{"compound": "Pd occupying Cu sites at the (211) twin boundary of θ-CuAl2", "system": "substituting on the most compressed Cu site, one solute atom per 0.74 nm²", "method": "r²SCAN", "remark": "not checked against measurements", "segregation energy from a substitutional site in bulk CuAl2 (negative if bound) [eV]": 0.02}